Simulation summary

Formula	Symmetry	System	Theory	Remark	Result
monoclinic HfO2	-	interstitial copper (Cu_i) diffusion, charge state +2, unpaired electrons: 1	r2SCAN	this method missed its lab check	activation energy for 3D migration 3.16 eV
zinc-blende ZnTe	-	diffusion of tellurium-site chlorine via tellurium vacancies, charge state +3	RPA+ on r2SCAN's orbitals	The guest and the vacancy have formal charges of one sign, so they may repel, and be kept together only by the definition; The lowest form's or the saddle's largest moves, in the smaller cell and then in HSE06, add up to over 0.8 Å, so HSE06's value is less sure; this method missed its lab check	activation energy for 3D migration 1.33 eV
Al2O3	-	F migration by the interstitial mechanism, θ-phase, charge -1	CCSD(T) embedded in RPA+	this method missed its lab check	ΔEm ([0 1 0] direction) 0.71 eV
bixbyite Sc2O3	-	interstitial tin (Sn_i) diffusion, charge state 0	r2SCAN	-	migration barrier for 3D diffusion 2.50 eV
InGaAs2	-	S migration by the interstitial mechanism, ordered zinc-blende, charge 0	HSE06	-	hopping barrier within the (0 0 1) plane 0.90 eV
AlN	P63mc	Hf migration by the vacancy mechanism, wurtzite, on Al's site, paired with a vacancy of Al, charge -2	HSE06	-	migration barrier for 3D diffusion 2.93 eV; energy at the top of the highest solute-atom jump 1.12 eV
Sr3P6O6N8	P-3	V_Sr migration, ion charge: 2, path: the easiest	HSE06 on a learned potential's paths	-	diffusion barrier 2.22 eV
4H-SiC	-	interstitial lithium (Li_i) diffusion, charge state +1	RPA+ on r2SCAN's orbitals	this method missed its lab check	hopping barrier within the (0 0 1) plane 2.01 eV
zircon-type HfSiO4	-	interstitial argon (Ar_i) diffusion, charge state 0	RPA+ on HSE06's orbitals	In this method r2SCAN's two structures are level within 0.03 eV, so they probably aren't its own minimum and saddle, and its own barrier may be higher; this method missed its lab check	ΔEm ([0 0 1] direction) 0.02 eV
monoclinic ZrO2	-	interstitial copper (Cu_i) diffusion, charge state +2, unpaired electrons: 1	r2SCAN	this method missed its lab check	activation energy for 3D migration 2.97 eV
zinc-blende BN	-	interstitial vanadium diffusion, charge state +2, unpaired electrons: 3	RPA+ on HSE06's orbitals	If the spin changes on the way, to 1 unpaired electrons, the barrier in r2SCAN could be as low as 1.42 eV; If the spin changes on the way, to 1 unpaired electrons, the barrier in HSE06 could be as low as 1.44 eV; this method missed its lab check	activation energy for 3D migration 2.17 eV
zinc-blende ZnS	-	interstitial silicon (Si_i) diffusion, charge state 0	CCSD(T) embedded in RPA+	At the highest saddle the closed shell isn't the lowest electronic state; this method missed its lab check	activation energy for 3D migration 0.77 eV
wurtzite BeO	-	diffusion of oxygen-site nitrogen via oxygen vacancies, charge state -1	CCSD(T) embedded in RPA+	At the highest saddle the closed shell isn't the lowest electronic state; A doubles amplitude reaches 0.18, so one determinant may be a poor start; this method missed its lab check	hopping barrier within the (0 0 1) plane 5.42 eV
diamond-cubic Si	-	interstitial tantalum (Ta_i) diffusion, charge state +1, unpaired electrons: 2	r2SCAN	-	migration barrier for 3D diffusion 2.34 eV
scheelite-type ScVO4	-	Vac_Sc migration, ion charge: 3, path: the easiest	r2SCAN on a learned potential's paths	-	diffusion barrier 2.64 eV
zinc-blende ZnSe	-	interstitial ruthenium (Ru_i) diffusion, charge state +2	HSE06	The program warned of excitonic_instability at the lowest form or on the highest hop, so an electronic state may not be the lowest; At the highest saddle the closed shell isn't the lowest electronic state; If the spin changes on the way, to 2 unpaired electrons, the barrier in r2SCAN in the smaller cell could be as low as 1.50 eV; If the spin changes on the way, to 4 unpaired electrons, the barrier in r2SCAN could be as low as 1.34 eV	migration barrier for 3D diffusion 2.38 eV
tetragonal SnO	-	interstitial tantalum (Ta_i) diffusion, charge state +3	HSE06	r2SCAN's barrier changed by +0.70 eV from the smaller supercell to the larger, so it may not be converged in the cell's size	barrier to migration along the (0 0 1) plane 1.96 eV
LiBr·H2O	Cmcm	V_H migration, ion charge: 1, path: the easiest	r2SCAN on a learned potential's paths	-	diffusion barrier 0.27 eV
tetragonal V5Si3	-	Vac_V migration, path: the easiest	r2SCAN on a learned potential's paths	-	diffusion barrier 0.77 eV
cubic antiperovskite Ca3GeO	Pm-3m	interstitial oxygen (O_i) diffusion, ion charge: -2, path: the easiest	r2SCAN on a learned potential's paths	-	diffusion barrier 0.43 eV
wurtzite GaN	-	interstitial nickel (Ni_i) diffusion, charge state +2, unpaired electrons: 2	r2SCAN	this method missed its lab check	hopping barrier within the (0 0 1) plane 1.50 eV
β-Ga2O3	-	diffusion of oxygen-site nitrogen via oxygen vacancies, charge state +1	r2SCAN	this method missed its lab check	ΔEm ([0 1 0] direction) 2.34 eV
Si3N4	-	Zr migration by the interstitial mechanism, β-phase, charge +2, unpaired electrons: 2	HSE06	this method missed its lab check	ΔEm ([0 0 1] direction) 0.78 eV
rutile TiO2	-	interstitial lithium (Li_i) diffusion, charge state +1	r2SCAN	The lowest form's or the saddle's largest moves, in the smaller cell and then in HSE06, add up to over 0.8 Å, so HSE06's value is less sure	barrier to migration in the [0 0 1] direction 0.01 eV; Em (3D, upper bound) 1.34 eV